[transition-state theory on rev-vdW-DF2//r2SCAN+rVV10] bare Ru(0001), reaction [C6H5S]* + HfCp(NMe2)3 → NMe2* + [C6H5S]Hf(C5H5)(NMe2)2* (HfCp(NMe2)3 = (cyclopentadienyl)tris(dimethylamido)hafnium) at a full inhibitor layer of benzenethiol (bound by PhSH → C6H5S* + ½ H2; 1.9 per nm²), 1.57 nm² cell, gas at 10 Pa (remark: not checked against measurements; an unconfirmed saddle; with estimated vibrations): log k (base 10, k in s⁻¹) for the surface reaction from the adsorbed state at 250 °C = -11.7
[transition-state theory on rev-vdW-DF2//r2SCAN+rVV10] amorphous HfO2 with 6.7 OH per 100 Å² of surface, HfCl4 adsorbed on a full inhibitor layer of 1-hexyne (bound by BuCCH + OH* → C6H9* + H2O; 5.0 per nm²), less one molecule per cell,, lateral cell area: 1.19 nm² (remark: not checked against measurements; it binds more strongly between the inhibitors; one patch of a glass that a learned potential made; rates may be too high at low temperature; with estimated vibrations): Arrhenius activation energy for molecular desorption (250 °C) = 0.40 eV, log10 of the molecular desorption rate constant in s⁻¹ at 150 °C = 11.7, log10 of the molecular desorption rate constant in s⁻¹ at 250 °C = 12.6
[transition-state theory on rev-vdW-DF2//r2SCAN+rVV10] bare W(110) slab, HfCl4 adsorbed on a full inhibitor layer of (3-aminopropyl)triethoxysilane (bound by APTES → SiC7H18NO2* + C2H5O*; 1.3 per nm²), lateral cell area: 1.48 nm² (remark: not checked against measurements; the adsorbed precursor has a lower state, perhaps behind a barrier; the reference layer relaxed to a lower form; with estimated vibrations): log10 of the molecular desorption rate constant in s⁻¹ at 150 °C = 12.4
[HSE06-D3(BJ)//r2SCAN+rVV10] amorphous SiO2 with 4.1 OH per 100 Å² of surface, reaction O-[C3H9Si]* + NiCp2 → O-Ni(C5H5)* + [C3H9Si]C5H5 (NiCp2 = bis(cyclopentadienyl)nickel) at a full inhibitor layer of (dimethylamino)trimethylsilane (bound by SiMe3(NMe2) + H* → SiC3H9* + C2H7N; 2.8 per nm²), less one molecule per cell,, lateral cell area: 1.45 nm² (remark: not checked against measurements; one patch of a glass that a learned potential made; the slab has a lower form): ΔE_rxn (separated reactants → adsorbed products) = 1.67 eV
[transition-state theory on rev-vdW-DF2//r2SCAN+rVV10] clean (100) surface of TiN, reaction [C4H9S]* + WOCl4 → Cl* + [C4H9S]WOCl3 at a full inhibitor layer of butanethiol (bound by BuSH → C4H9S* + ½ H2; 5.6 per nm²), 1.78 nm² supercell, gas pressure 10 Pa (remark: not checked against measurements; from a constrained structure, not a true saddle; the reference layer relaxed to a lower form; the top may be a constrained point on the way into the layer; with estimated vibrations): decadic logarithm of the reaction probability per incident molecule at 400 °C = -17.4
[optB88-vdW//r2SCAN+rVV10] amorphous TiO2 with 4.1 OH per 100 Å² of surface, reaction [C5H7O2]* + TiCl4 → Cl* + [C5H7O2]TiCl3* at a full inhibitor layer of acetylacetone (enol) (bound by Hacac + OH* → C5H7O2* + H2O; 2.0 per nm²), less one molecule per cell,, lateral cell area: 1.46 nm² (remark: not checked against measurements; from a constrained structure, not a true saddle; one patch of a glass that a learned potential made): E_TS relative to the separated reactants = -0.34 eV, E_a from the adsorbed state = 0.62 eV
[r2SCAN+rVV10] bare Cu(111) slab, reaction [C6H6N]* + SiH(NMe2)3 → NMe2* + [C6H6N]SiH(NMe2)2 (SiH(NMe2)3 = tris(dimethylamino)silane) at a full inhibitor layer of aniline (bound by aniline → C6H6N* + ½ H2; 5.4 per nm²), less one molecule per cell,, lateral cell area: 1.48 nm² (remark: not checked against measurements; a lower path may exist; a surface atom is drawn up, over an unknown barrier; an inhibitor lifts off the surface, over an unknown barrier; from a constrained structure, not a true saddle): E_TS relative to the separated reactants = 3.90 eV, E_a from the adsorbed state = 4.46 eV